Simulation summary

r²SCAN gives monoclinic Sn7SSe3Te3 (#8) a mean distance from the Sn site to its 6 nearest neighbours of 3.111 Å.
r²SCAN predicts that Sn3SiO8 (C2/m) has a mean distance from the Sn site to its 6 nearest neighbours of 2.058 Å.